Calculations on the (11-20) face of lead tin sulfide Pb4SnS5 (R-3m) (4.2 Å thick layer) with PET-OMat-S (machine-learned potential) yield a specific surface energy of 0.15 J/m2. Calculations on CsK4CuBi2 (R-3m) with BEEF-vdW yield an atomic volume of 42.4 Å³ per atom. With LDA, we obtain for Ag2Ta2Se5S (Cm) (remark: doubtful: it includes the strain energy of another functional's geometry) an excess enthalpy over a mechanical mixture of Cmcm AgTaS3 and Cmcm AgTaSe3 of 8.339 meV/atom. Calculations on the (100) face of Mn2Ga5 intermetallic (P4/mbm) (4.3 Å thick layer) with r²SCAN (remark: doubtful) yield a spin polarization ratio near the Fermi energy of -10.66 %. With PET-OMat-S (machine-learned potential), we obtain for Ga2S2Te (I41md) an atomic volume of 27.0 Å³ per atom. With r²SCAN+rVV10, we obtain for the (010) surface of TaW3 (Immm) (6.7 Å film) (remark: doubtful: it includes the strain energy of another functional's geometry) a specific surface energy of 3.80 J/m2. Calculations on a neutral Pt vacancy in MgPt4PdSb (P4/mmm) (28-atom cell) with r²SCAN yield a mean outward relaxation of the nearest neighbours around the defect of -0.034 angstrom and a maximum host-atom displacement of 0.069 angstrom. With r²SCAN, we obtain for the (10-11) face of lithium strontium silver phosphide Li2SrAg2P2 (R-3m) (3.7 Å thick layer) an ionization potential (IP) of 3.10 eV. Calculations on Ca4Au3Zn (Pmm2) with MACE-MPA-0 (machine-learned potential) yield an atomic volume of 26.0 Å³ per atom. Calculations on nitrogen on the carbon site (next to 6 W) in niobium tungsten carbide NbW2C3 (P-6m2) (1 of 12 replaced) with N12 yield a substitution energy E_sub of -1.12 eV. With r²SCAN, we obtain for the (100) face of lanthanum platinum antimonide LaPt3Sb (I4mm) (12.5 Å thick layer) an average nearest-neighbor distance ⟨d_NN⟩ of 2.660 angstrom, a film thickness measured between the outermost atomic centers of 12.09 angstrom and a shortest interatomic distance d_min of 2.532 angstrom. Calculations on the (10-10) surface of Sc3PdAl3Si2 (P-62m) (5.7 Å film) with WC (remark: doubtful: it includes the strain energy of another functional's geometry) yield a specific surface energy of 1.65 J/m2.